YSc2Ir (Pnma) was studied in r²SCAN, where its Y 4d projected DOS at the Fermi level (states/eV per Y atom) equals 0.96, its Sc 3d projected DOS at the Fermi level (states/eV per Sc atom) equals 0.97 and its Ir 5d projected DOS at the Fermi level (states/eV per Ir atom) equals 0.18.
Within r²SCAN, SmCuO2 (R-3m) is found to have a ⟨V_Bader⟩(Sm) of 16.0 Å³, a ⟨V_Bader⟩(Cu) of 20.5 Å³ and a ⟨V_Bader⟩(O) of 14.7 Å³.
TaVCSe2 (P3m1) was studied in HSE06, where its calculated band-gap energy equals 0.00 eV.
Within r²SCAN, TiZnSb (P4/nmm) is found to have a single-crystal elastic constant C11 of 131 GPa, a single-crystal elastic constant C12 of 53.9 GPa, a single-crystal elastic constant C13 of 60.4 GPa, a single-crystal elastic constant C33 of 198 GPa, a single-crystal elastic constant C44 of 57.6 GPa and a single-crystal elastic constant C66 of 56.1 GPa.